GeO2 (space group P6_422)
functional: PBE
ΔEf: -1.56 eV/atom
lab value: GeO2 (amorphous): formation enthalpy = -128.3 kcal/mol, or -1.855 eV/atom (298 K, glass)

Ni2SbTe2 (space group P6_3/mmc)
functional: MACE-MPA-0 (machine-learned potential)
ΔEf: -0.29 eV/atom